crystal	symmetry	case	functional	result
rhombohedral HgZnSeTe	R3m	-	Stillinger-Weber (force field)	lowest Γ-point phonon frequency excluding acoustic modes (imaginary reported as negative) 57.67 1/cm
cubic NbOsAs	F4̄3m	-	MACE-MPA-0 (machine-learned potential)	lowest Γ-point phonon frequency excluding acoustic modes (imaginary reported as negative) 151.5 1/cm
orthorhombic Y₃GaSe₂	Immm	biaxially strained by -2% in the (001) plane	r²SCAN	lowest Γ-point phonon frequency excluding acoustic modes (imaginary reported as negative) 97.68 1/cm
rhombohedral Ga₂Al₂BAs₅	R3m	-	PET-OMAD-S (machine-learned potential)	lowest Γ-point phonon frequency excluding acoustic modes (imaginary reported as negative) 42.82 1/cm
rhombohedral Rb₃YBr₆	R3̄	-	PBEsol	lowest Γ-point phonon frequency excluding acoustic modes (imaginary reported as negative) 35.94 1/cm; direction-averaged optical dielectric constant 2.772; direction-averaged n(0) 1.665; linear birefringence (e-ray index minus o-ray index) 0.019
orthorhombic Zr₃Sn	Cmcm	-	r²SCAN	lowest Γ-point phonon frequency excluding acoustic modes (imaginary reported as negative) 83.42 1/cm
orthorhombic HfTi₂Fe	Immm	-	MACE-MPA-0 (machine-learned potential)	lowest Γ-point phonon frequency excluding acoustic modes (imaginary reported as negative) 101.6 1/cm
VRuPtAu	Pmmm	-1.5% biaxial strain in the (100) plane	PBEsol	lowest Γ-point phonon frequency excluding acoustic modes (imaginary reported as negative) -26.22 1/cm